HCO_ads → CH_ads + O_ads on silicon-terminated NbSi$_{2}$(10$\bar{1}$2) was studied in RPBE//rev-vdW-DF2 (remark: not checked against measurements; the surface itself rearranges), where its energy of reaction with all species adsorbed separately equals -1.78 eV.
Within PBEsol, a vacant Si site on the Si-terminated (10$\bar{1}$1) facet of TaSi$_{2}$ in the C40 structure (top atoms shifted to the lowest form found in the cut's own cell) (remark: the same calculation in r2SCAN missed its lab check on pure metals' adatoms; its lowest form is 2 × Si vacancy plus Si adatom; a lower path may exist) is found to have a migration barrier along [010] of 1.20 eV, an E$_{a}$ of diffusion ∥ [010], formation energy included, stoichiometric crystal at 300 °C of 1.62 eV, a diffusion barrier along [010] measured from the lowest-energy metastable state on the pathway of 1.19 eV, a migration energy E$_{m}$ for motion across [010] of 1.44 eV, a diffusion activation energy Q = E$_{f}$ + E$_{m}$ across [010], stoichiometric crystal at 300 °C of 1.85 eV and a migration barrier across [010] relative to the lowest metastable state on the path of 1.42 eV.
Within PBE0-D3(BJ), the gas-phase reaction ZnH2 + H2O → ZnH(OH) + H2 is found to have a size of the imaginary frequency along the reaction coordinate at the transition state of 1257 cm-1, a r‡(O···H), breaking of 1.285 Å, a r‡(Zn···H), breaking of 1.829 Å, a transition-state H-H bond length (bond being formed) of 0.997 Å and a d$_{TS}$(Zn-O), forming bond of 1.962 Å.
Within rev-vdW-DF2, atomic H adsorbed on Ni/Si-terminated NiSi(111) precovered with 2.6 H per nm² (1.54 nm² cell) (remark: the layer rearranges into a higher form than its reference, and a lower one may exist) is found to have a nearest surface Si distance from adsorbate H of 1.50 Å.
a vacuum-separated HfO$_{2}$ (110) slab containing 6 cation planes and constructed from the tetragonal structure (space group P42/nmc) (indexed on a 3.6 × 3.6 × 5.2 Å cell, with 1 × (O replaced by NH) on each face per 26 Å² cell) was studied in LDA on r2SCAN+rVV10 geometries (remark: not checked against measurements; the film left that phase as it relaxed, and what it became depends on the search; sensitive to the arrangement of H), where its absolute difference in E$_{vac}$ between the top and bottom surfaces equals 0.00 eV.
Within r2SCAN-D4//ωB97X-D3(BJ), the gas-phase ligand exchange Al(CH3)2Cl + SiCl4 → Al(CH3)Cl2 + SiCl3CH3 (remark: not checked against measurements) is found to have a 298 K reaction enthalpy of -88.1 kJ/mol.
Within r²SCAN, La-doped tetragonal (P42/nmc) ZrO$_{2}$ with La on 12.5% of cation sites and compensating vacancies on 3.12% of O sites (clamped to the polar phase's (111) plane at +2% biaxial strain, in its own lowest orientation, one quasi-random Zr28La4O62 cell) (remark: not checked against measurements; the tetragonal cell is distorted, and is tetragonal only on average) is found to have a shortest pseudocubic lattice parameter of 5.216 Å, an intermediate pseudocubic lattice constant of 5.219 Å and a longest pseudocubic lattice parameter of 5.294 Å.
rock salt GaN (stress-free) was studied in HSE06 on r2SCAN+rVV10 geometries (remark: this method missed its lab check), where its computed band gap equals 2.08 eV.